compound  symmetry  functional  electron density of states mass [m_e]  effective density of conduction states at 300 K [per cm³]  distance to the next conduction band [eV]  hole mass [m_e]  hole density of states mass [m_e]  effective density of valence states at 300 K [per cm³]
rhombohedral Br2GeLa2  R-3m, rhombohedral  r²SCAN+rVV10  2.0  7.3e+19  1.51  1.7  5.5  3.2e+20